a Ge dangling bond (backed by two Si and one Ge) near the interface of SiO2 on relaxed Si0.25Ge0.75(001), 0.9 Å into the Si0.25Ge0.75 from interface 1, total charge 0, reaction: Ge-H + H2O → Ge-OH + H2; r²SCAN + transition-state theory with a kT/h prefactor (remark: one path at one site in one model; an end point may not be fully relaxed; the reactants have a lower arrangement; not checked against measurements); log10 of the ZPE-corrected forward rate constant in s⁻¹ at 125 °C: -9.1; log10 of the ZPE-corrected forward rate constant in s⁻¹ at 400 °C: 0.1
α-cristobalite SiO2(101) with 4.9 single silanols per nm², reaction O-WF3(OH)2* + H2O → O-WF2(OH)3* + HF (co-reactant's ligand exchange; following O-H* + WF6 → O-WF5* + HF and then O-WF5* + H2O → O-WF4(OH)* + HF and then O-WF4(OH)* + H2O → O-WF3(OH)2* + HF; the grafted W is bonded to one O of the surface), 1.63 nm² cell; r²SCAN+rVV10; position of the slab's highest filled level on the vacuum scale prior to the reaction step: -8.56 eV; E_LUMO − E_vac of the slab before reaction: -4.22 eV; outward dipole moment of the cell at the transition state relative to the unreacted surface: 0.67 e Å
phosphosilicate glass with one P to eight Si (modelled as Si32P4O74), one Cl2 molecule, at one cell's bottleneck, in a ring of 9 Si, 1 P and 10 O atoms, centred 2.17 Å from the nearest atom of the undisturbed glass, closest contact Cl to O 2.72 Å; r²SCAN on r²SCAN+rVV10 geometries (remark: not checked against measurements; the glass is a bond-switching model); Ea for permeation (highest transition state on the easiest route through the glass vs. the free gas): 1.63 eV; diffusion energy barrier ΔE_diff (top of the easiest pathway through the glass, with the lowest-energy site as zero): 1.62 eV
N in a subsurface interstitial site of stepped Ru(10-15), weakest-bound N at 4.9 atoms/nm² (5/cell), most stable site at 2.15–4.3 Å depth, others still adsorbed; rev-vdW-DF2; height h of N above the top atoms of the bare surface: -4.44 Å; nearest N–Ru separation: 1.86 Å; d(N–N) to the nearest other atom of the adlayer: 5.47 Å; net charge on nitrogen (Bader partitioning): -0.91 e
amorphous oxide of In and Ga in the atomic ratio 2:1, In atom (bonded to 6 O at 2.10 to 2.30 Å), defect-free, melt-quenched sample 5; r2SCAN (remark: such values missed their lab check, which had only other elements; a learned potential made the glass); ¹¹⁵In C_Q: -148 MHz; electric field gradient asymmetry parameter: 0.63
bare molybdenum (110) substrate, band of the rock of CH3 bonded to Si (mixed with the rock of CH3 bonded to Mo and Si; the lower in wavenumber of 2 such; one mode per cell) at the reacting site after the step SiHMe3 → SiMe3* + H*, in-plane cell area of 1.1 nm²; PBEsol (remark: not checked against measurements; the product may have lower forms); integrated IR absorption intensity per cell, polarised along the surface normal: 1.5 km/mol
amorphous 3:2:1 indium-gallium-zinc oxide, Ga atom (bonded to 5 O at 1.90 to 2.00 Å), defect-free, melt-quenched sample 3; r2SCAN (remark: such values missed their lab check; a learned potential made the glass); nuclear quadrupole coupling constant C_Q of ⁷¹Ga: 19.8 MHz; electric field gradient asymmetry parameter: 0.27
reaction Co(acac)2* → Co(CH3C(O)CHC(CH2)O)(acac)* + H* on Co/Si-terminated CoSi(100) precovered with 3.8 I per nm², 1.56 nm² cell, acac: acetylacetonate; rev-vdW-DF2 (remark: this method missed its lab check on clean surfaces' barriers; a pose with a barely broken bond is lower; an adsorbed state may be short-lived; the barrier may be too high, as the path starts above the reactants' lowest state; the search may have missed a lower arrangement of the layer); transition-state energy relative to the adsorbed reactant: 1.30 eV
a-Ta2O5 (4.7 OH/nm²), etch step *Ta + *OH + HBr(g) → *Ta-Br + H2O(g) (HBr turning OH into H2O), initial-state d(Ta–O) = 1.86, 1.90, 1.93, 1.97, 2.16, 2.17 Å, 1.27 nm² surface cell; r²SCAN+rVV10 (remark: one patch of a glass that a learned potential made; the saddle covers only a later part of the step; the surface is metastable, as it has a lower form; so low a frequency is only rough); lower bound on the imaginary frequency of the transition state: 57 cm^-1
transfer of one hydrogen atom from AlH(CH3)2* to the surface, leaving Al(CH3)2*, on CoAl(110) (Al/Co-terminated, 6.6 preadsorbed CO/nm²), in-plane cell area 0.91 nm²; harmonic transition-state theory on RPBE//rev-vdW-DF2 (remark: only an estimate, as no saddle converged); base-10 logarithm of the forward reaction rate constant in s⁻¹ at 200 °C: 10.1; base-10 logarithm of the forward reaction rate constant in s⁻¹ at 300 °C: 10.5; base-10 logarithm of the forward reaction rate constant in s⁻¹ at 400 °C: 10.8; log10 of the reverse rate constant in s⁻¹ at 300 °C, per site at unit coverages: 5.5; log10 of the reactive sticking probability at 300 °C, assuming no blocking by the layer: -1.8
amorphous oxide of In and Zn in the atomic ratio 1:2, Zn atom (with a share of the trapped electrons; neighbours O at 1.92 and 1.98 Å; nearest metal Zn at 2.40 Å; 2.07 Å from the defect) at an O vacancy holding one H (charge -1; as H on metal; the missing O was bonded to 1 In and 3 Zn; nearest metals Zn at 1.9 Å, Zn at 2.1 Å, In at 2.3 Å, Zn at 2.4 Å and Zn at 2.8 Å); r²SCAN ΔSCF (remark: not checked against measurements; a learned potential made the glass; it may ionize in a larger cell; metals trap two of the electrons, and in HSE06 such forms are almost never as stable as charge +1; without the cell's charged background, about 0.2 eV higher per unit of positive charge); Zn 2p binding energy relative to the average for zinc in the defect-free film: -0.05 eV
carbon interstitial near the interface of nitrided SiO2 on polar 4H-SiC surfaces, 1.8 Å into the amorphous SiO2 from interface 1, the Si face, (0001), of 4H-SiC against nitrided SiO2, bonded to 1 C + 1 H at charge +2, bonded to 1 C + 2 Si at charge -2; HSE06 (remark: one site in one model; the defect moves or rebonds away from this site; not converged with the cell's size; this method missed its lab check); defect effective U parameter centered on charge state -1: 0.10 eV
hydroxylated monoclinic HfO2 (-111) with terminal and bridging OH densities of 2.3 and 2.3 nm⁻² respectively, reaction O-H* + SiH2Me2 → O-SiHMe2* + H2 (first ligand exchange), in-plane supercell area of 1.31 nm²; transition-state theory on RPBE//r²SCAN+rVV10 (remark: r2SCAN+rVV10 missed its lab check on barriers; a higher saddle may lie on the way; other bonds change too); log10 of the reaction rate per free site (s⁻¹) from the gas phase at 1 Torr and 100 °C: -17.0; log10 of the reaction rate per free site (s⁻¹) from the gas phase at 1 Torr and 200 °C: -13.3; log10 of the reaction rate per free site (s⁻¹) from the gas phase at 1 Torr and 300 °C: -10.8; log10 of the reaction rate per free site (s⁻¹) from the gas phase at 1 Torr and 400 °C: -9.0
amorphous InGaZnO4 (cooled at 3 K/ps), O atom (bonded to 1 In, 2 Ga and 1 Zn; 3.28 Å from the defect) at an O vacancy with one H 2.2 Å away (charge -1; as H on metal; the missing O was bonded to 2 Ga and 1 Zn; the metals nearest to the vacant site are Ga at 1.6 Å, Ga at 1.6 Å, Zn at 2.1 Å, Ga at 3.2 Å and Zn at 3.4 Å); r2SCAN (remark: such values missed their lab check; a learned potential made the glass; metals trap two of the electrons, and in HSE06 such forms are almost never as stable as charge +1); ¹⁷O quadrupole coupling C_Q (eQV_zz/h): 3.53 MHz; electric field gradient asymmetry parameter: 0.36
the reaction HCl* → Cl* + H* on Ni(111); harmonic transition-state theory on r²SCAN+rVV10//rev-vdW-DF2 (remark: the same calculation in rev-vdW-DF2 missed its lab check on barriers; the path may rise further; only an estimate, as no saddle converged); base-10 logarithm of the forward reaction rate constant in s⁻¹ at 200 °C: 11.9; base-10 logarithm of the forward reaction rate constant in s⁻¹ at 300 °C: 12.1; base-10 logarithm of the forward reaction rate constant in s⁻¹ at 400 °C: 12.2; log10 of the reverse rate constant in s⁻¹ at 300 °C, per site at unit coverages: -2.8; log10 of the reactive sticking coefficient at 300 °C: 0.0
bare TiN(100), surface Ti atom (bonded to 5 N, and to C of the adsorbate; 0.1 Å below the adsorbate-free surface's top heavy atom) beside the adsorbed product of the step W(CO)6 → W(CO)5* + CO*, coverage 0.86 per nm²; PBEsol ΔSCF on r²SCAN+rVV10 geometries (remark: its lab check passed, but had no case like this; the program warned about the relaxation's electronic state; the product may have lower forms); ΔEB(Ti 2p3/2) relative to the substrate line: -0.09 eV